Within r²SCAN+rVV10 with HSE06 band edges, Fd-3m LaPt2(110) on F-43m CdSe(110) (remark: this method failed a lab check: a barrier's change between two metals on one substrate) is found to have an electron barrier of -0.280 eV and a hole barrier of 1.67 eV. Within HSE06 with spin–orbit coupling, In0.6875Ga0.3125As/In0.6875Al0.3125As (substrate: In0.6875Ga0.3125As(001)) is found to have an electron barrier from the first layer into the second of 0.377 eV, a hole barrier from the first layer into the second of 0.147 eV, a calculated first layer's gap of 0.457 eV and a calculated second layer's gap of 0.982 eV. Within r²SCAN+rVV10, the orthorhombic BiInO3(100)/orthorhombic KO(110) interface is found to have a work of separation of 0.765 J/m², a shortest distance across of 2.13 Å and an interface dipole of 2.38 eV. Within r²SCAN+rVV10, the fcc Au(111)/ferroelectric orthorhombic ZrO2(210) interface is found to have a shortest distance across of 2.23 Å and an interface dipole of 0.594 eV. Cr on Ga2AsP(110) was studied in r²SCAN with HSE06 band edges (remark: this method failed a lab check: a barrier's change between two contacts on one III–V crystal; this method failed a lab check: a barrier's change between two nitrides or other such compounds on Si or Ge), where its electron barrier equals 0.755 eV and its hole barrier equals 1.05 eV. Fm-3m Al(110) on P-1 Mg2V2O7(001), fit 3 was studied in r²SCAN+rVV10 with HSE06 band edges (remark: this method failed a lab check: a barrier's change between two metals on one substrate), where its electron barrier equals 0.420 eV and its hole barrier equals 3.80 eV. Within r²SCAN+rVV10, the hexagonal TaB2(10-11)/hexagonal MnAs(10-11) interface is found to have a work of separation of 2.08 J/m², a shortest distance across of 2.11 Å and a contact potential of 0.933 eV. the α-Al(100)/tetragonal WB(001) interface was studied in r²SCAN+rVV10, where its work of separation equals 3.25 J/m², its shortest distance across equals 2.22 Å and its contact potential equals -0.339 eV. the LaGe–Si(110) interface was studied in r²SCAN with HSE06 band edges, where its electron barrier equals 0.465 eV and its hole barrier equals 0.654 eV. Within r²SCAN+rVV10 with HSE06 band edges, cubic ZrOS(110) on hexagonal MoSe2(0001) is found to have a valence offset (film less substrate) of -1.46 eV and a conduction offset (film less substrate) of 0.618 eV. the D8m V5Si3(100)/trigonal BaMg2Sb2(10-11) interface was studied in r²SCAN+rVV10 (remark: this method failed a lab check: work of separation), where its work of separation equals 1.83 J/m². Within r²SCAN+rVV10, the cubic SiC2N4(110)/cubic SiGe(110) interface is found to have a work of separation of 1.04 J/m², a shortest distance across of 1.79 Å and an interface dipole of -0.345 eV. cubic V3Sn(100)/ferroelectric orthorhombic ZrO2(100) was studied in r²SCAN+rVV10 with HSE06 band edges (remark: this method failed a lab check: a barrier's change between two metals on one substrate), where its electron barrier equals 1.28 eV and its hole barrier equals 4.22 eV. the cubic FeNi3(100)/cubic TaN(100) interface was studied in r²SCAN+rVV10, where its work of separation equals 3.19 J/m², its shortest distance across equals 2.18 Å and its contact potential equals 1.66 eV. Within r2SCAN, Mg5Ta3N8 (space group R-3m, #166) is found to have a formation energy of -1.30 eV/atom. SnO on MgAl2S4 was studied in HSE06 with r²SCAN's spin-orbit shift, where its calculated lower sheet's gap equals 3.02 eV and its calculated upper sheet's gap equals 3.96 eV. a bilayer with GaS on top of MoSeTe was studied in r²SCAN+rVV10 with HSE06 band edges (remark: this method failed a lab check: barrier for holes), where its hole barrier from the lower sheet into the upper equals 1.82 eV. Within a dielectric-dependent hybrid with spin–orbit coupling, KTaO3/SrSn0.75Ti0.25O3 (substrate: KTaO3(001)) (remark: this method failed a lab check: barrier for electrons) is found to have an electron barrier from the first layer into the second of 1.31 eV. Within r²SCAN+rVV10, the rhombohedral Pd20Te7(10-11)/fcc Au(111) interface is found to have a work of separation of 2.24 J/m², a shortest distance across of 2.65 Å and a contact potential of -0.458 eV. Within r²SCAN+rVV10 with HSE06 band edges, tetragonal HgCdTe2(100) [zincblende (110)] on tetragonal Ba2HfS4(001) is found to have a valence offset (film less substrate) of 1.05 eV and a conduction offset (film less substrate) of -0.144 eV. Within r²SCAN+rVV10, the tetragonal ZnF2(100)/cubic GaAs(110) interface is found to have a work of separation of 0.889 J/m², a shortest distance across of 1.91 Å and an interface dipole of 0.173 eV. AlB2-type YSi2(11-20)/scheelite-type HfGeO4(112) was studied in r²SCAN+rVV10 with HSE06 band edges (remark: this method failed a lab check: a barrier's change between two metals on one substrate), where its electron barrier equals 2.17 eV and its hole barrier equals 4.07 eV. the tetragonal Ni3P(110)/cubic Si(110) interface was studied in r²SCAN+rVV10 (remark: this method failed a lab check: work of separation), where its work of separation equals 2.55 J/m². Within r²SCAN+rVV10 with HSE06 band edges, tetragonal BaSe3(100) on hexagonal CdS(0001)A is found to have a valence offset (film less substrate) of 0.165 eV and a conduction offset (film less substrate) of -0.168 eV. Pnnm NiSb2(101) on Fm-3m Cu(111) was studied in r²SCAN+rVV10, where its work of separation equals 1.90 J/m², its shortest distance across equals 2.46 Å and its contact potential equals -0.229 eV. hexagonal WC(10-10)/tetragonal Cu2ZnSnSe4(001), lattice match 3 was studied in r²SCAN+rVV10 with HSE06 band edges (remark: this method failed a lab check: a barrier's change between two metals on one substrate), where its electron barrier equals 0.356 eV and its hole barrier equals 0.408 eV. a film of a-Sc0.9Ca0.1O1.45 on 4H-SiC was studied in r2SCAN (remark: a learned potential made the glass), where its insulator density equals 3.38 g/cm³ and its insulator's optical permittivity equals 3.85. Fd-3m MgCu2(100) on P42/nmc ZrO2(001) was studied in r²SCAN+rVV10 (remark: this method failed a lab check: work of separation), where its work of separation equals 1.35 J/m². Within r²SCAN+rVV10 with HSE06 band edges, Pm-3m YPt3(110) on Pnma CaSnO3(001), fit 2 (remark: this method failed a lab check: a barrier's change between two metals on one substrate) is found to have an electron barrier of 0.852 eV and a hole barrier of 3.36 eV. cubic GaP(100) on hexagonal Na3Sb(10-11), lattice match 3 was studied in r²SCAN+rVV10 with HSE06 band edges, where its valence offset (film less substrate) equals 0.148 eV and its conduction offset (film less substrate) equals 1.47 eV. Within r²SCAN+rVV10, Pm-3m MgPd(110) on Fm-3m ZrO2(111) (remark: this method failed a lab check: work of separation) is found to have a work of separation of 1.10 J/m². Within r²SCAN+rVV10, the β-W(111)/rhombohedral InSe(0001) interface (remark: this method failed a lab check: work of separation) is found to have a work of separation of 2.21 J/m².